DFT results

GaN, (F_N + Mn_Ga) complex, charge -1, spin 5/2, about C1 symmetry, nucleus: Mn with 3 N at 2.04 to 2.09 Å and 1 F at 2.09 Å, part of the defect and with the most spin by DD-PBE0 on HSE06 geometries (remark: not checked against measurements) -> CQ(⁵⁵Mn) 63.2 MHz
α-Al2O3, point defect Mn_Al, charge 0, spin 2, about C1 symmetry, nucleus: Mn with 6 O at 1.88 to 2.08 Å, part of the defect and with the most spin by r2SCAN on HSE06 geometries (remark: not checked against measurements) -> CQ(⁵⁵Mn) 74.8 MHz
sinoite (Si2N2O), point defect Mn_Si, charge -1, spin 2, about C1 symmetry, nucleus: Mn with 1 O at 1.81 Å and 3 N at 1.87 to 1.96 Å, part of the defect and with the most spin by DD-PBE0 on HSE06 geometries (remark: not checked against measurements) -> CQ(⁵⁵Mn) -35.2 MHz